DFT results

RuSr$_2$S$_4$ (I4/mmm, No. 139), at 1 GPa / DFT-r2SCAN / density of states N(E) averaged over approximately E$_F$ ± 0.2 eV: 0.632 states/eV per atom
PdMn (P4/mmm, No. 123), +3% biaxial strain in the (001) plane, other dimensions held / EV93 (remark: not the ground state) / density of states N(E) averaged over approximately E$_F$ ± 0.2 eV: 0.392 states/eV per atom / average electron speed at the Fermi level: 6.470 10⁵ m/s / degree of spin polarisation around E$_F$: -33.27 % / maximum spin magnetic moment on a single atom: 4.020 Bohr magnetons [experiment: unstrained PdMn (CuAuI type, P4/mmm): ordered moment = 4.4 μB (for Mn, 298 K, neutron diffraction)]
Co$_2$PdRu$_2$Mn (P4mm, No. 99), on the lattice of MnFe2PdCo2 / HSEsol / density of states N(E) averaged over approximately E$_F$ ± 0.2 eV: 0.350 states/eV per atom / degree of spin polarisation around E$_F$: -24.87 % / maximum spin magnetic moment on a single atom: 3.814 Bohr magnetons
IrCo$_3$Ti$_2$ (R$\bar{3}$m, No. 166) / PBEsol+SOC / density of states N(E) averaged over approximately E$_F$ ± 0.2 eV: 1.406 states/eV per atom
Mn$_3$SiTe$_4$ (I$\bar{4}$2m, No. 121) / DFT-r2SCAN (remark: not the ground state) / density of states N(E) averaged over approximately E$_F$ ± 0.2 eV: 0.619 states/eV per atom / degree of spin polarisation around E$_F$: -68.50 % / maximum spin magnetic moment on a single atom: 4.079 Bohr magnetons
Cu4Pd3Sn3 (P3m1) / DFT-r2SCAN (remark: doubtful) / density of states N(E) averaged over approximately E$_F$ ± 0.2 eV: 0.446 states/eV per atom
Al$_3$Pt$_2$ (P$\bar{3}$m1, No. 164), +2.4% uniaxial strain along [0001] / WC / density of states N(E) averaged over approximately E$_F$ ± 0.2 eV: 0.171 states/eV per atom
Ti2NiAs (P21/m) / DFT-r2SCAN / density of states N(E) averaged over approximately E$_F$ ± 0.2 eV: 0.742 states/eV per atom